Simulation summary

Crystal, System, Method, Remark, Segregation energy referenced to an interstitial site in bulk HfO2 (negative values favor segregation) [eV]
interstitial H at the (-111) twin boundary in monoclinic HfO2, "most stable interstitial site, charge -1, one solute atom per 1.32 nm²", r²SCAN, not checked against measurements; no finite-size charge correction; the two grains differ in potential, -1.62